{"formula": "OH-terminated m-ZrO2(-111) (4.5 bridging OH nm⁻²)", "case": "C atom (bonded to 4 C) of intact adsorbed tBuCOOH, surface concentration Γ = 0.75 nm⁻²", "xc": "HSE06 ΔSCF on r2SCAN+rVV10 geometries", "remark": "not checked against measurements; at best metastable, as a reacted form is lower", "core-level C 1s binding-energy shift (relative to C bonded to 4 C in gaseous tBuCOOH) [eV]": -0.66}
{"formula": "clean (-111) face of HfO2 in the monoclinic phase", "case": "C atom (bonded to 3 H and N; C-N 1.45 Å; one of 9 alike) of intact adsorbed Ta(NMe2)5, surface concentration Γ = 0.76 nm⁻²", "xc": "PBEsol ΔSCF on r2SCAN+rVV10 geometries", "remark": "not checked against measurements; partly dissociated, with a bond stretched by over 18%", "core-level C 1s binding-energy shift (relative to C bonded to 3 H and N in gaseous Ta(NMe2)5) [eV]": 0.13}